Pr9Ga4 (space group I4/m) was studied in r2SCAN, where its net moment without 4f moments equals 0.00 μB per formula unit. Rb2U(PO4)2 (space group P-3) was studied in r2SCAN+U, where its elastic constant (C11) equals 48.0 GPa, its elastic constant (C12) equals 9.1 GPa, its elastic constant (C13) equals 33.5 GPa, its elastic constant (C33) equals 81.8 GPa, its elastic constant (C44) equals 13.5 GPa and its elastic constant (C14) equals 3.0 GPa. Within r2SCAN+rVV10, wurtzite HgS is found to have a mean Bader charge (Hg) of 0.60 e and a mean Bader charge (S) of -0.60 e. Within r2SCAN, BiNbSe2 (space group R-3m) is found to have a mean Bader basin volume (Bi) of 32.5 Å³, a mean Bader basin volume (Nb) of 13.9 Å³ and a mean Bader basin volume (Se) of 26.1 Å³.